Computed values

1. Fe₅Co₄Pt (space group P4/mmm, no. 123), +2.4% uniaxial strain parallel to [001]: LDA mean density of states in a window of roughly ±0.2 eV centred on EF 0.858 states/eV per atom, spin polarization ratio near the Fermi energy -58.49 %, maximum local spin moment 2.800 Bohr magnetons
2. CrO3 (space group Pm-3m): optB86b-vdW+U (remark: not the ground state) theoretical band gap Eg 0.00 eV; vs measured: CrO3 (phase not stated): optical gap 2.0 eV (crystalline phase)